beta-Ga2O3 (C2/m), Sr on Ga's site, octahedral Ga site, charge -1, no free-carrier scattering, 1e20 defects/cm³ by PBEsol (partly with r²SCAN force constants) + T-matrix and Boltzmann transport (remark: the same calculation in r2SCAN missed its lab check on dopants that give free carriers; the longest shear waves are probably too slow) -> mean phonon-defect scattering rate from the mass change alone (1 THz) 0.0063 ns⁻¹